{"formula": "Gd-Zn-Al compound Gd4ZnAl", "sg": "Pmc21, orthorhombic", "xc": "DFT-PBE", "maximum atomic magnetic moment μ_max [μB]": 7.09, "magnetic polarization J [T]": 0.00, "absolute spin polarisation at the Fermi level [%]": 0.0, "energy change from FM to the most stable non-FM ordering [meV per magnetic atom]": -1}